At the r²SCAN level, interstitial Ru in Al7BN8 (space group Cm) (an ordered alloy) (remark: the spin is unsure; a lower state may be missing) shows a local moment on the Ru atom (charge +4, in its PAW sphere) of 1.24 μB, a local moment on the Ru atom (charge +3, in its PAW sphere) of 0.68 μB and a local moment on the Ru atom (charge -1, in its PAW sphere) of 0.76 μB.